Calculated properties

| Formula | System | Method | Remark | Result |
|---|---|---|---|---|
| Mo at the Rh(111)/α-quartz SiO2(0001) coincidence interface with O-terminated SiO2 | one solute atom per 0.81 nm², with SiO2 strained -1.5% and -1.5% to fit a 13:4 surface-cell match at 13.9° rotation | RPBE | the same calculation in r2SCAN missed its lab check; an idealized interface, with no sites tried inside the SiO2; the fracture surfaces are metastable; the bare oxygen-rich face may have a lower form | Rice-Wang embrittlement energy per solute atom, signed negative for embrittlers and positive for cohesion enhancers, solute ending up on the Rh fracture surface 0.86 eV |
| Ag-doped Σ13 (510)[001] symmetric tilt grain boundary in fcc Cu | solute coverage of one atom per 0.98 nm² | DFT (PBEsol) | only its sign in r2SCAN was checked against measurements | free-surface minus interface segregation energy per solute atom (Rice-Wang, negative = embrittling), with the most stable site on either fracture surface 0.08 eV |